optB88-vdW//r2SCAN+rVV10 run on TiN (100), bare, reaction C4H7O* + H2O → butanal + OH* at a full inhibitor layer of butanal (bound by butanal → C4H7O* + ½ H2; 5.6 per nm²), 1.78 nm² surface unit cell (remark: r2SCAN+rVV10 missed its lab check on layers' densities and losses; other bonds change too) finished: reaction energy (from the separated reactants to the adsorbed products) = -1.24 eV, reaction energy (from the separated reactants to the separated products) = 0.06 eV, desorption energy of the gaseous product = 1.30 eV
HSE06-D3(BJ)//r2SCAN+rVV10 run on amorphous HfO₂ surface with an OH density of 6.7 nm⁻², reaction O-[C4H12NSi]* + MoO2Cl2 → O-MoOCl2(O[C4H12NSi])* at a full inhibitor layer of bis(dimethylamino)dimethylsilane (bound by SiMe2(NMe2)2 + H* → SiC4H12N* + C2H7N; 1.7 per nm²), 1.19 nm² surface unit cell (remark: not checked against measurements; one patch of a glass that a learned potential made) finished: reaction energy (from the separated reactants to the adsorbed products) = -1.20 eV
optB88-vdW//r2SCAN+rVV10 run on amorphous SiO₂ surface with an OH density of 4.1 nm⁻², reaction O-[C3H9Si]* + Y(MeCp)3 → O-Y(MeCp)2* + [C3H9Si]MeCp (Y(MeCp)3 = tris(methylcyclopentadienyl)yttrium) at a full inhibitor layer of (dimethylamino)trimethylsilane (bound by SiMe3(NMe2) + H* → SiC3H9* + C2H7N; 2.8 per nm²), less one molecule per cell,, 1.45 nm² surface unit cell (remark: not checked against measurements; one patch of a glass that a learned potential made; the slab has a lower form) finished: reaction energy (from the separated reactants to the adsorbed products) = -0.02 eV, reaction energy (from the separated reactants to the separated products) = 0.13 eV